intermetallic Nb5Mo3 in P4/mmm / WC / ΔE_f -0.11 eV per atom
LaYSbO2 in I4mm / MACE-MPA-0 (machine-learned potential) / C44 11.12 GPa / ν (Hill average) 0.363 / polycrystalline longitudinal sound velocity 4.192 km s⁻¹ / polycrystalline shear wave velocity 1.941 km s⁻¹ / Debye temperature derived from elastic moduli 234.8 K
BaVNiP2 in I-4m2, +0.8% biaxial strain in the (110) plane / HSE06 / total magnetic moment per atom 0.21 μ_B/atom
BaSr3Al8 in P3m1 / PBEsol / ΔE_f -0.25 eV per atom